Simulation summary

Task: estimate the r²SCAN with HSE06 band edges result for Cl on O's site in NaSn2(PO4)3 (R-3c) (site 36f at 0.02 0.19 0.91).
Answer: ZPL (h⁺ capture at q = -1) 3.78 eV, relaxation energy for hole capture in charge state -1 1.41 eV, average phonon energy for hole capture in charge state -1 76 meV, classical activation barrier to radiationless hole capture at a centre of charge -1 1.00 eV, photoluminescence peak energy for radiative recombination of a valence-band hole with the defect in charge state -1 2.37 eV and 300 K emission peak width (FWHM) for capture of a VBM hole by the -1 charge state 0.81 eV

Task: estimate the r²SCAN with HSE06 band edges result for Ta<sub>Li</sub> in ferroelectric LiNbO<sub>3</sub> (remark: further charges may be stable).
Answer: ZPL (h⁺ capture at q = +3) 4.10 eV, relaxation energy for hole capture in charge state +3 0.63 eV, average phonon energy for hole capture in charge state +3 77 meV, lower bound on the Huang–Rhys factor S for hole capture in charge state +3 8.1, classical activation barrier to radiationless hole capture at a centre of charge +3 4.79 eV and photoluminescence peak energy for radiative recombination of a valence-band hole with the defect in charge state +3 3.47 eV